LiNaTa2Se6 (space group Amm2) / DFT-r2SCAN / density 4.174 g cm⁻³ / mean nearest-neighbour (NN) spacing 2.468 angstrom / cell parameter a 8.038 angstrom / lattice parameter b 7.410 angstrom / c-axis length 11.56 angstrom / mean first-shell distance ⟨R⟩ for the Se site 2.542 angstrom